## Ga2TeSe2 [No. 9]
r2SCAN+rVV10 results
elastic stiffness constant C11: 48.6 GPa
elastic stiffness constant C12: 26.6 GPa
elastic stiffness constant C13: 9.0 GPa
elastic stiffness constant C22: 77.2 GPa
elastic stiffness constant C23: 14.0 GPa
elastic stiffness constant C33: 93.2 GPa

## NbNiCuZn [No. 216]
DFT-r2SCAN results
elastic stiffness constant C11: 217 GPa
elastic stiffness constant C12: 165 GPa
elastic stiffness constant C44: 96.7 GPa